HISS run on diamond cubic Si (#227), substitutional manganese impurity, net magnetization 2 μB (q = +1), 3 μB (q = 0) (remark: may be a broken-symmetry spin state; such values missed their lab check) finished: energy released on relaxing charge state +1 from the equilibrium geometry of charge state 0 to its own = 0.13 eV, Huang–Rhys factor on the q = +1 potential energy surface, starting from the q = 0 structure = 5.4, accepting-mode phonon energy ħΩ for charge state +1, along the +1/0 configuration coordinate = 24 meV, energy released on relaxing charge state 0 from the equilibrium geometry of charge state +1 to its own = 0.12 eV, Huang–Rhys factor on the q = 0 potential energy surface, starting from the q = +1 structure = 5.3, accepting-mode phonon energy ħΩ for charge state 0, along the +1/0 configuration coordinate = 23 meV
DFT (r2SCAN) run on alpha-quartz SiO₂, tin–vacancy complex (Sn_Si–V_O), net magnetization 0 μB (q = +2), 1 μB (q = +1) (remark: it has rearranged away from the named sites; one charge is never the lowest (negative U); an unsure charge correction; such values missed their lab check) finished: energy released on relaxing charge state +2 from the equilibrium geometry of charge state +1 to its own = 1.76 eV, energy released on relaxing charge state +1 from the equilibrium geometry of charge state +2 to its own = 2.94 eV